Simulation summary

Compound  Symmetry  System  Functional  Remark  Result
As2 Ba1 Ga2  P21/c  H_i  DD-RSH-CAM  -  E(+1/−1) - E_VBM 0.96 eV; E_CBM - E(+1/−1) 0.75 eV
HfO2  Pca21  Si on Hf's site next to Y on Hf's site  PBE0  the host may rearrange around Si_Hf–Y_Hf(+1); the host may rearrange around Si_Hf–Y_Hf(+2)  E(+2/+1) - E_VBM 0.80 eV
Ba1 Ca5 Te6  C2/m  V_Te, site 8j at 0.24 0.33 0.74  DD-RSH-CAM  further charges may be stable  E(+2/+1) - E_VBM 1.54 eV; E_CBM - E(+2/+1) 1.15 eV; E(+1/0) - E_VBM 2.25 eV; E_CBM - E(+1/0) 0.43 eV
wurtsalt ZnZrN2  P3m1  Co on Zr's site  HSE06  -  E(+3/−1) - E_VBM 0.39 eV; E_CBM - E(+3/−1) 2.82 eV; E(−1/−2) - E_VBM 0.91 eV; E_CBM - E(−1/−2) 2.29 eV
W2SeS3  Pm  Se on W's site, site 1a at 0 0 0  r²SCAN+rVV10 with HSE06 band edges  -  E(0/−1) - E_VBM 0.77 eV; E_CBM - E(0/−1) 0.77 eV; E(−1/−2) - E_VBM 1.30 eV; E_CBM - E(−1/−2) 0.24 eV
ZrO2  P42/nmc  interstitial Ar  r²SCAN with HSE06 band edges  further charges may be stable  E(+4/+2) - E_VBM 1.59 eV; E_CBM - E(+4/+2) 4.12 eV; E(+2/0) - E_VBM 2.11 eV; E_CBM - E(+2/0) 3.60 eV; E(0/−1) - E_VBM 5.16 eV; E_CBM - E(0/−1) 0.55 eV
delafossite CuGaO2  R-3m  Cl on O's site  HSE06  -  E(+1/0) - E_VBM 2.38 eV; E_CBM - E(+1/0) 0.07 eV
HfZrO4  Pc  Mg on Hf's site next to Mg on Hf's site, an ordered alloy  PBE0  the host may rearrange around Mg_Hf–Mg_Hf(0); the host may rearrange around Mg_Hf–Mg_Hf(-2)  E(0/−2) - E_VBM 1.73 eV
Mg3 N2  Ia-3  V_Mg  r²SCAN with HSE06 band edges  -  E(+4/+3) - E_VBM 0.25 eV; E_CBM - E(+4/+3) 2.51 eV; E(−1/−2) - E_VBM 1.66 eV; E_CBM - E(−1/−2) 1.09 eV
stillwellite-type LaSiBO5  P31  Eu_La  r²SCAN with HSE06 band edges  -  E(0/−1) - E_VBM 3.49 eV; E_CBM - E(0/−1) 3.68 eV
AgMg2AlTe4  I-42m  N on Te's site  r²SCAN+rVV10 with HSE06 band edges  -  E(0/−1) - E_VBM 0.16 eV; E_CBM - E(0/−1) 2.51 eV
orthorhombic antiperovskite Ca3SiO  Pnma  V_O  r²SCAN with HSE06 band edges  further charges may be stable  E(+1/0) - E_VBM 0.13 eV; E_CBM - E(+1/0) 0.49 eV